DFT results

Ni2FeSi (P4/mmm) | DFT (r2SCAN) | plasma frequency 1.67 eV | rms band velocity at the Fermi level 1.83 ×10⁵ m/s | product of electrical resistivity ρ and carrier mean free path λ 36.1 ×10⁻¹⁶ Ω m² | minimum plasma energy ħω_p 1.30 eV | largest intraband plasma frequency 1.83 eV | product of bulk resistivity and mean free path (ρ0λ) along the optimal axis 31.7 ×10⁻¹⁶ Ω m²
Zr₄InC₂As (P6̄m2) | DFT (r2SCAN) | plasma frequency 3.97 eV | rms band velocity at the Fermi level 5.12 ×10⁵ m/s | product of electrical resistivity ρ and carrier mean free path λ 16.6 ×10⁻¹⁶ Ω m² | minimum plasma energy ħω_p 1.87 eV | largest intraband plasma frequency 4.68 eV | product of bulk resistivity and mean free path (ρ0λ) along the optimal axis 12.0 ×10⁻¹⁶ Ω m²
Ca₂YMgO (P4/mmm) | DFT (r2SCAN) | plasma frequency 2.75 eV | rms band velocity at the Fermi level 4.26 ×10⁵ m/s | product of electrical resistivity ρ and carrier mean free path λ 29.0 ×10⁻¹⁶ Ω m² | minimum plasma energy ħω_p 2.18 eV | largest intraband plasma frequency 3.63 eV | product of bulk resistivity and mean free path (ρ0λ) along the optimal axis 18.3 ×10⁻¹⁶ Ω m²
Zr₃Ni₄As₄ (Pm) | DFT (r2SCAN) | plasma frequency 1.14 eV | rms band velocity at the Fermi level 2.14 ×10⁵ m/s | product of electrical resistivity ρ and carrier mean free path λ 88.4 ×10⁻¹⁶ Ω m² | minimum plasma energy ħω_p 0.90 eV | largest intraband plasma frequency 1.24 eV | product of bulk resistivity and mean free path (ρ0λ) along the optimal axis 72.1 ×10⁻¹⁶ Ω m²